Calculated properties

Task: estimate the PBEsol ΔSCF on HSE06 geometries result for a Hf atom (bonded to 6 O at 2.07 to 2.53 Å and 1 Hf at 3.24 Å; 1.7 Å from the defect's centre; 1.4 Å into the monoclinic HfO2 from the interface) at an O vacancy (charge 0; 0.7 Å into the monoclinic HfO2 from the interface) in a stack of amorphous SiO₂ with a monoclinic HfO₂(001) overlayer (remark: atoms' shifts narrowly missed their lab check; one small model of the interface; the frozen core made Hf's shifts 21% too large in test molecules).
Answer: Hf 4f binding energy shift with respect to the same atom without the defect -0.37 eV, Hf 4f chemical shift due to initial-state effects, relative to the same atom in the defect-free system 0.05 eV and contribution of final-state screening to the hafnium 4f XPS shift compared with the same atom without the defect -0.42 eV